{"formula": "Cr₂GeO₆", "sg": "P4₂/mnm", "case": "(110) surface plane", "xc": "r2SCAN", "workfunction [eV]": 6.49}
{"formula": "Nb4FeSi", "sg": "P4/mcc", "xc": "r2SCAN", "average volume per atom [Å3/atom]": 16.2}
{"formula": "wurtzite-stannite Cu2ZnGeS4", "sg": "Pmn21", "case": "(010) surface", "xc": "r2SCAN", "valence band maximum below the vacuum level [eV]": 5.06}
{"formula": "Ti₄Ca₃SrO₁₂", "sg": "Pm", "xc": "r2SCAN", "shear elastic modulus [GPa]": 90, "elastic modulus (E) [GPa]": 227}